Simulation summary

| Compound | Space group | Theory | Remark | Result |
|---|---|---|---|---|
| MnWCl7 | P1 | r²SCAN+rVV10 | - | site magnetic moment (max.) 4.30 μ_B; magnetization 0.00 T; E(lowest non-FM order) − E(FM) -7 meV per magnetic atom |
| Ba$_2$CaAs$_2$ | P3m1 | r²SCAN+rVV10 | - | ΔH$_f$ -1.30 eV/atom |
| thorium diantimonide | P4/nmm | r²SCAN | - | magnetic moment per atom 0.00 μ_B/atom |
| BaNd$_2$ZnO$_5$ | I4/mcm | r²SCAN | 4f moments left out | magnetic moment per atom 0.00 μ_B/atom |
| rhombohedral rubidium germanium bromide | - | HSE | - | theoretical lowest direct bandgap 1.83 eV |
| Na$_2$Co$_2$SnSe$_5$ | C2 | HSE | - | average altermagnetic splitting ⟨ΔE⟩ from HSE06 0.076 eV |
| Tl3BO3 | P-62m | HSE | - | theoretical lowest direct bandgap 1.82 eV |
| ReO$_3$Cl | Pmn2$_1$ | r²SCAN+rVV10 | - | ρ$_{calc}$ 4.79 g cm⁻³; E$_{hull}$ (compound itself excluded from the hull) 28 meV atom⁻¹; crystal binding energy relative to isolated atoms 5.01 eV/atom |